{"compound": "G-phase Sc6Ni16Si7", "method": "r²SCAN", "calculated Eg [eV]": 0.0}
{"compound": "DyNiGa5", "space_group": "P4/mmm", "system": "elements: metals", "method": "r²SCAN", "lowest energy change on exchanging the positions of two dissimilar atoms [eV]": 1.85}
{"compound": "Tl2GeTeO6", "space_group": "R3", "method": "HSE", "calculated Eg [eV]": 3.2}
{"compound": "Al8Ge", "space_group": "I4/mmm", "method": "r²SCAN", "ΔEf [eV/atom]": 0.1}